First-principles data

Task: estimate the r2SCAN+rVV10 result for the reaction Ru(EtCp)* + H2 → RuH(EtCp)* + H* (with that H on an atom that held the fragment) on amorphous SiO2 with 4.1 OH per nm², carrying the product of O-H* + Ru(EtCp)(dmpd) → O-Ru(EtCp)* + Hdmpd (1.45 nm² cell) (remark: one patch of a glass that a learned potential made; the precursor's own reaction is doubtful; the reference surface isn't in its lowest form; the reference surface relaxed to a lower form; the slab has a lower form).
Answer: Bader charge of the reacting O atom at the transition state -1.47 e and Bader charge of the reacting Ru atom at the transition state 0.70 e

Task: estimate the r2SCAN+rVV10 result for the reaction Ru(tmm)(CO)3 → Ru(tmm)(CO)2* + CO (Ru(tmm)(CO)3 = tricarbonyl(trimethylenemethane)ruthenium) at a full inhibitor layer of acetylacetone (enol) (bound by Hacac + OH* → C5H7O2* + H2O; 3.1 per nm²), less one molecule per cell, on OH-terminated amorphous Ta2O5 (4.7 OH nm⁻²) (1.27 nm² cell) (remark: an unconfirmed saddle; one patch of a glass that a learned potential made; the slab has a lower form).
Answer: Bader charge of the reacting O atom at the transition state -1.24 e, Bader charge of the reacting Ru atom at the transition state 0.87 e and Bader charge of the reacting C atom at the transition state 1.19 e

Q: What does r2SCAN+rVV10 give for the reaction O-H* + MoO2Cl2 → O-MoO2Cl* + HCl at a full inhibitor layer of hexafluoroacetylacetone (enol) (bound by Hhfac + OH* → C5HO2F6* + H2O; 2.7 per nm²) on amorphous Al2O3 with 7.2 OH per nm² (1.11 nm² cell) (remark: one patch of a glass that a learned potential made; the slab has a lower form)?
A: The Bader charge of the reacting O atom at the transition state is -1.33 e, the Bader charge of the reacting H atom at the transition state is 0.47 e, the Bader charge of the reacting Mo atom at the transition state is 2.60 e and the Bader charge of the reacting Cl atom at the transition state is -0.47 e.

Q: What does r2SCAN+rVV10 give for the reaction O-H* + Hf(NMe2)4 → O-Hf(NMe2)3* + HNMe2 (Hf(NMe2)4 = tetrakis(dimethylamido)hafnium) at a full inhibitor layer of 1,2,4-triazole (bound by triazole + OH* → C2H2N3* + H2O; 4.2 per nm²) on OH-terminated amorphous HfO2 (6.7 OH nm⁻²) (1.19 nm² cell) (remark: one patch of a glass that a learned potential made)?
A: The Bader charge of the reacting O atom at the transition state is -1.32 e, the Bader charge of the reacting H atom at the transition state is 0.57 e, the Bader charge of the reacting Hf atom at the transition state is 2.41 e and the Bader charge of the reacting N atom at the transition state is -1.19 e.

Task: estimate the r2SCAN+rVV10 result for the reaction O-[C3H9Si]* + HfCl4 → O-HfCl3* + [C3H9Si]Cl at a full inhibitor layer of (dimethylamino)trimethylsilane (bound by SiMe3(NMe2) + H* → SiC3H9* + C2H7N; 2.0 per nm²) on β-Si3N4(0001) with surface group densities of 6.0 nm⁻² (OH) and 6.0 nm⁻² (NH) (1.50 nm² cell) (remark: the slab has a lower form).
Answer: Bader charge of the reacting O atom at the transition state -1.55 e, Bader charge of the reacting Si atom at the transition state 2.85 e, Bader charge of the reacting Hf atom at the transition state 2.57 e and Bader charge of the reacting Cl atom at the transition state -0.65 e

Q: What does r2SCAN+rVV10 give for the reaction [C2H5O]* + Ru(tmm)(CO)3 → [C2H5O]Ru(tmm)(CO)2* + CO (Ru(tmm)(CO)3 = tricarbonyl(trimethylenemethane)ruthenium) at a full inhibitor layer of ethanol (bound by EtOH + OH* → C2H5O* + H2O; 5.6 per nm²), less one molecule per cell, on Cu2O(100) with 5.6 bridging OH per 100 Å² (model for the native oxide on copper) (1.43 nm² cell) (remark: a surface atom is drawn up, over an unknown barrier; an unconfirmed saddle)?
A: The Bader charge of the reacting O atom at the transition state is -1.11 e, the Bader charge of the reacting Ru atom at the transition state is 0.89 e and the Bader charge of the reacting C atom at the transition state is 0.91 e.